[r2SCAN+D3(BJ)] MgBiSbF12 (P1, No. 1), (001)-plane biaxial strain: +3%: longest distance from F to its first shell of neighbours = 2.071 Å, strain normal to the (001) plane = -1.919 %
[PET-OMat-S (machine-learned potential)] Ti4SnN2O (P-6m2): lowest optical phonon at the zone centre (negative if imaginary) = 93.63 cm⁻¹
[GGA-PBEsol] Nb4VCrC2N4 (Cm), +3% biaxial strain in the (100) plane: volume = 10.5 Å³ per atom
[r2SCAN+SOC] HfW2TiSi4 (Pm): volume = 15.0 Å³ per atom
[AM05+U] Sc2CdO4 (R3m, No. 160): mean electron mass = 0.46 electron masses
[GGA-PBEsol] ordered Sc0.5In0.5N (R-3m, No. 166), at 9 GPa: computed smallest direct gap = 2.908 eV
[r2SCAN+rVV10] NiRe2O8 (P-3m1, No. 164), (0001)-plane biaxial strain: +2%: strain normal to the (0001) plane = -4.389 %
[HSE] Sb2Se3 (P21/m, No. 11): computed band gap = 0.34 eV [observed: Sb2Se3 (Pnma): band gap 1.15 eV]
[LDA (VWN)] MnPt2Ni9 (P-3m1, No. 164): net moment = 0.77 μB per atom
[MACE-MPA-0 (machine-learned potential)] Ba2PtO4 (Cmmm, No. 65): lowest optical phonon at the zone centre (negative if imaginary) = 66.49 cm⁻¹
[GGA-PBEsol] Al2CTe (I-42d) (remark: without LO-TO splitting): top optical phonon = 720 cm⁻¹
[GGA-PBEsol] CaCu2Zn2 (I4/mmm): density of states within about 0.2 eV of the Fermi level = 0.441 states/eV per atom